Calculations on an O atom (bonded to 2 In and 2 Zn; 3.83 Å from the defect) at an O vacancy (charge +2; the missing O was bonded to 2 In and 2 Zn; nearest metals In at 2.0 Å, Zn at 2.2 Å, Zn at 2.3 Å, Ga at 3.4 Å and Ga at 3.8 Å) in low-density a-InGaZnO4 model with ρ = 5.24 g·cm⁻³ with r²SCAN (remark: such values missed their lab check; a learned potential made the glass; includes a lasting rearrangement of the glass; the sign means little, as η is near 1) yield a quadrupole coupling C_Q of ¹⁷O of -2.02 MHz and a field-gradient asymmetry η of 0.94.